Computed values

When SrSb [P-62m] (for T = 300 K) is calculated with r²SCAN+rVV10, the median free path (heat carriers) is 27 nm, the median speed (heat carriers) is 1.9 km/s and the median lifetime (heat carriers) is 13 ps.
When WMoS4 [P-3m1] (for T = 300 K) is calculated with r²SCAN+rVV10, the lattice thermal conductivity (a) is 150 W/(m K), the lattice thermal conductivity (b) is 150 W/(m K) and the lattice thermal conductivity (c) is 1.3 W/(m K).